Calculated properties

AlYLaMg [P4/nmm, #129] was studied in vdW-DF2, where its DOS within ~0.4 eV of EF equals 0.869 states/eV per atom and its ΔE relative to the F-43m configuration equals 15.05 meV per atom.
H4SnNCl3 [R3, #146] was studied in HSE06, where its ΔEf equals -0.78 eV per atom.